a-SiO2 surface at a coverage of 4.1 OH/nm², band of the O-H stretch of OH bonded to Si (2 modes per cell) at the reacting site before the step O-H* + SiMe3(NC4H8) → O-SiMe2(NC4H8)* + CH4, computational cell 1.5 nm² in area by r2SCAN+rVV10 (remark: such values missed their lab check in r2SCAN+rVV10; one small patch, and a learned potential made the glass) => intensity-weighted band centre (harmonic) 3847 cm⁻¹, 0→1 transition wavenumber (Morse oscillator estimate) 3663 cm⁻¹, harmonic vibrational frequency upon H-to-D isotopic substitution 2802 cm⁻¹